Task: estimate the rVV10 result for trigonal ZrSn2S2Se4 (P3m1) (uniaxially strained by +1.2% along [0001]).
Answer: ΔE vs. the undeformed cell 0.355 meV/atom and uniaxial normal stress (compression negative) 0.363 GPa

Q: What does PBEsol+SOC give for hexagonal Ca-Ag-Sn compound CaAg2Sn3 (P6/mmm) (in the unit cell of BaAg2Sn3)?
A: The electronic density of states near the Fermi level (within about 0.2 eV) is 0.409 states/eV per atom.

Q: What does MACE-MPA-0 (machine-learned potential) give for rhombohedral calcium zinc silicide (Ca2Zn3Si) (R-3m) (remark: without LO-TO splitting)?
A: The maximum zone-center phonon frequency (no LO-TO splitting) is 223 cm⁻¹.

Task: estimate the DFT-PBEsol result for rhombohedral Sr2SbI (R-3m).
Answer: calculated bandgap 1.02 eV

Q: What does DFT-r2SCAN give for monoclinic GeSiCSn (Cc) (at 5 GPa)?
A: The unit-cell parameter a is 7.400 Å, the cell length b is 7.402 Å, the unit-cell parameter c is 6.089 Å, the ρ_calc is 5.612 g cm⁻³ and the avg. NN distance rNN is 2.092 Å.

Task: estimate the DFT-PBEsol result for Hf3CuZn2 (P4/mmm).
Answer: electronic density of states near the Fermi level (within about 0.2 eV) 0.876 states/eV per atom

Q: What does PBEsol+DMFT give for tetragonal ruthenium oxide (RuO2) (P42/mnm) (uniaxially strained by +1% along [100])?
A: The largest screened d-shell local moment in the paramagnetic phase is 0.678 μ_B, the max. instantaneous d moment is 1.668 μ_B and the quasi-particle mass in units of the bare band mass is 1.711.

Task: estimate the PET-OMat-S (machine-learned potential) result for SnPb2Si (R3m).
Answer: volume 35.5 Å³ per atom

Q: What does DFT (LDA) give for monoclinic Ca2BiSbO6 (C2/m)?
A: The volume is 13.8 Å³ per atom.

Q: What does LAK give for Ta2TiNb3 (R-3m) (on the lattice of Ta2Nb3V)?
A: The calculated bandgap is 0.00 eV.

Q: What does BEEF-vdW give for BaNi3Ga2 (P6/mmm)?
A: The lowest Γ-point phonon frequency excluding acoustic modes (imaginary reported as negative) is 26.24 cm⁻¹.

Q: What does DFT-r2SCAN give for hexagonal hafnium selenide (Hf2Se) (P63/mmc)?
A: The unit-cell parameter a is 3.444 Å, the unit-cell parameter c is 12.20 Å, the ρ_calc is 11.56 g cm⁻³ and the avg. NN distance rNN is 2.752 Å.
In the lab, Hf2Se (P63/mmc) shows a = 3.44, c = 12.32 Å (anti-2Ha-NbS2 type).

Task: estimate the PET-MAD-S 1.6 (machine-learned potential) result for LaSc5N6 (P-3m1).
Answer: bulk modulus 173 GPa

Task: estimate the r²SCAN0 result for trigonal hafnium tin platinum sulfide (Hf2SnPtS8) (P3m1).
Answer: calculated direct gap Eg,dir 3.127 eV

Task: estimate the DFT (LDA) result for cubic Ta-Rh-Cu compound TaRhCu4 (F-43m).
Answer: volume 12.1 Å³ per atom

Q: What does DFT-r2SCAN give for InGa2As2Sb (P3m1)?
A: The calculated bandgap is 0.00 eV.